[HSE] GaNiPdSc in #216, Ti atom occupying a Sc lattice site, 1 in 8: ΔE_sub = 0.51 eV
[HSE03] Co2Fe7 in #164, (10-10) face, 10.3 Å film: DOS near EF (about ±0.2 eV) = 0.352 states/eV per atom, spin polarization near the Fermi level = -30.49 %, maximum local spin moment = 3.247 Bohr magnetons
[SOGGA] Tl2FrCl3 in #139, neutral Fr vacancy defect, 30-atom cell, from the pure elements: formation enthalpy = 4.04 eV
[GGA-PBEsol] Pd2Ge in #139, neutral Ge vacancy defect, 24-atom cell, Pd-rich: formation enthalpy = 0.99 eV
[HSE] CrV7 in #139, (100) face, 6.2 Å film: theoretical band gap = 0.00 eV
[r²SCAN] NiRhPd3 in #8: theoretical band gap = 0.00 eV
[DFT-LDA] Ga3CoTi2 in #194: DOS near EF (about ±0.4 eV) = 0.949 states/eV per atom, spin polarization near the Fermi level = -0.12 %, maximum local spin moment = 0.475 Bohr magnetons
[HSE] MnCs2Br6, (111)-oriented slab, about 12 Å thick (on the ordered crystal's own axes), with Rb for the outermost Cs: electron affinity χ = 5.48 eV
[r²SCAN+SOC] BaSiSe3 in #12 (remark: doubtful): hole conductivity effective mass (directional harmonic mean) = 1.332 mₑ
[HSE] In4Ca3Ge2 in #157, neutral interstitial Ge, 27-atom cell, from the pure elements (remark: doubtful: it includes the strain energy of another functional's geometry): formation enthalpy = 2.05 eV
[GGA-PBEsol] Ru4Al3B2 in P4/mmm, neutral B vacancy, 36-atom cell: DOS near EF (about ±0.4 eV) = 0.418 states/eV per atom
[HSE] Si35C34O in #143: theoretical largest spacing between adjacent energy levels near the Fermi level = 2.126 eV
[rVV10] NbTi2Te6 in #12: mean atomic volume = 28.7 A^3/atom
[OFR2] PtNi3CuAl3 in P4mm, Pd substituting for Pt, 1 in 4: DOS near EF (about ±0.4 eV) = 0.429 states/eV per atom
[r²SCAN] TlCaSbCl6 in #149, neutral interstitial Sb, 27-atom cell: theoretical largest spacing between adjacent energy levels near the Fermi level = 1.190 eV, theoretical occupied-unoccupied gap = 1.190 eV
[rVV10] Sn2GeCl8 in P21/c: heat of formation = -1.06 eV per atom